r2SCAN+rVV10 predicts that the etch step *ZrF2 + *O + HF(g) → *ZrF2-F + *O-H (HF splitting its H-F bond; once the site has reacted with 2 HF) on bare monoclinic ZrO2(001) (1.07 nm² cell) (remark: the surface is metastable, as it has a lower form) has a highest occupied orbital energy of the initial slab on the absolute vacuum scale of -7.63 eV and a vacuum-referenced lowest unoccupied eigenvalue of the slab prior to the step of -3.64 eV.

DFT (r2SCAN) gives an In atom (bonded to 5 O; 3.41 Å from the defect) at interstitial H (charge +1; as a hydroxyl; nearest metals In at 2.6 Å, In at 2.6 Å, In at 2.6 Å, In at 2.7 Å and In at 2.8 Å) in non-crystalline In<sub>2</sub>O<sub>3</sub> (remark: such values missed their lab check, which had only other elements; a learned potential made the glass) a ¹¹⁵In NQCC (C_Q) of 92 MHz and an asymmetry η<sub>Q</sub> of the quadrupole coupling tensor of 0.56.

DFT (PBEsol) gives a single Al atom adsorbed on Rh(111) at a biaxial strain of −1.5% a minimum adatom–Rh distance at the TS of the lowest-barrier hop of 2.35 Å, a height above the topmost atom of the clean surface at the saddle point of the lowest-barrier hop of 1.90 Å, a net Bader charge at the saddle point of the lowest-energy hopping path of 1.14 e and a magnitude of the adatom's Hirshfeld magnetic moment (spin only) at the easiest hop's transition state of 0.00 μB.

optB88-vdW//rev-vdW-DF2 gives CH<sub>3</sub>CH<sub>2</sub>CH<sub>3</sub> adsorbed on the Al/Cu-terminated (001) surface of η2-CuAl, indexed with b < c < a (remark: the same calculation in rev-vdW-DF2 missed its lab check on binding energies) a Gibbs adsorption energy within the harmonic approximation at 200 °C and 10 Pa of 0.68 eV, a Gibbs adsorption energy within the harmonic approximation at 300 °C and 10 Pa of 0.89 eV and a Gibbs adsorption energy within the harmonic approximation at 400 °C and 10 Pa of 1.09 eV.

DFT (PBEsol) gives a single Co atom adsorbed on the Ir(111) surface at 1/4 ML Cl coverage (remark: not checked against measurements; a lower route may have been missed; it has partly or wholly broken a bond of the surface; the added element's arrangement is assumed) an adatom migration barrier for hopping in the most favourable direction of 0.555 eV.

DFT (r2SCAN) gives As_Ga in the vicinity of the Al<sub>2</sub>O<sub>3</sub>/In<sub>0.5</sub>Ga<sub>0.5</sub>As(001) (As-terminated) interface (5.4 Å into the In0.5Ga0.5As from interface 2, the lower As-terminated (001) face of In0.5Ga0.5As against Al2O3, at a site bonded to 4 As, Fermi level at the VBM of In0.5Ga0.5As, against grey As and α-Ga) (remark: one site in one model; not converged with the cell's size; not checked against measurements) a formation energy (q = -2) of 3.32 eV.

DFT (r2SCAN) gives an In atom (bonded to 7 O; 3.41 Å from the defect) at an O vacancy holding one H (charge +1; as H on metal; the missing O was bonded to 2 Ga; nearest metals Ga at 1.8 Å, Ga at 2.0 Å, Ga at 2.7 Å, In at 3.3 Å and In at 3.6 Å) in amorphous In-Ga-O with In:Ga = 1:2 (remark: such values missed their lab check, which had only other elements; a learned potential made the glass) a ¹¹⁵In NQCC (C_Q) of -66 MHz and an asymmetry η<sub>Q</sub> of the quadrupole coupling tensor of 0.17.

PW6B95-D3(BJ)//ωB97X-D3(BJ) predicts that an intermediate of the gas-phase ligand exchange Cu(acac)2 + Al(C2H5)3 → Cu(C2H5)(acac) + Al(C2H5)2(acac) (doublet, with both the old and the new bonds; acac: acetylacetonate) (remark: not checked against measurements) has an enthalpy relative to the separated reactants at 298 K of -93.5 kJ mol⁻¹.